First-principles data

| crystal | space group | case | functional | remark | result |
|---|---|---|---|---|---|
| Cs2LiIrCl6 | Fm-3m | - | HSE12s | - | electron effective mass m* 0.74 m₀ |
| monoclinic Cd$_2$Ge$_2$AsP$_3$ | C2, No. 5 | - | SG4 | - | cell volume per atom 22.7 Å3/atom |
| cubic ScIrRh$_6$ intermetallic | Fm$\bar{3}$m, No. 225 | - | PBEsol | - | E$_f$ -0.36 eV atom⁻¹ |
| MgZn3S2Te2 | R3m | - | r2SCAN | - | electron effective mass m* 0.18 m₀ |
| CaRhGeSi2 | I4mm | - | PET-OMat-S (machine-learned potential) | - | cell volume per atom 18.1 Å3/atom |
| GeSn4C | Cm | at 1.5 GPa | HSE06 | without LO-TO splitting | top zone-centre optical mode 629 cm⁻¹ |
| In2AlGa3N6 | P1 | - | PBEsol | - | m$_h$* (harmonic average over directions) 0.333 m₀; modulus of rigidity (Hill average) 85.61 GPa; VRH Young's modulus 220.0 GPa; Poisson's ratio from the Hill-averaged bulk and shear moduli 0.285; empirically predicted hardness H$_V$ 12.93 GPa |
| cubic cadmium lutetium nitride CdLu$_3$N | Pm$\bar{3}$m, No. 221 | - | r2SCAN | - | electronic DOS in a window of about ±0.2 eV centered on the Fermi energy 0.307 states/eV per atom; modulus of rigidity (Hill average) 78.63 GPa; VRH Young's modulus 186.8 GPa; elastic stiffness coefficient c$_{11}$ 200.0 GPa; elastic stiffness coefficient c$_{12}$ 49.85 GPa; elastic stiffness coefficient c$_{44}$ 81.10 GPa |